Calculated properties

Task: estimate the r²SCAN+U result for monoclinic CoLi$_2$Cl$_4$ (space group P2/m).
Answer: electron density of states mass 17 m_e, effective density of conduction states at 300 K 1.8e+21 per cm³, distance to the next conduction band of its spin 0.64 eV, hole mass 1.9 m_e, hole density of states mass 5.8 m_e and effective density of valence states at 300 K 3.5e+20 per cm³

Q: What does r²SCAN+rVV10 give for monoclinic Cs$_3$HICl (space group P2$_1$/m)?
A: The energy of formation is -1.44 eV/atom.

Task: estimate the r²SCAN shifted to the HSE06 gap result for monoclinic TaRa$_2$Li$_3$N$_4$ (space group C2/c).
Answer: refractive index at 589 nm (at 48° from c) 2.42, refractive index at 589 nm (at 20° from a) 2.43 and refractive index at 589 nm (along b) 2.48

Task: estimate the r²SCAN result for Zr2AlSi2 (space group Immm).
Answer: mean interband ε2 from 800 to 2500 nm 28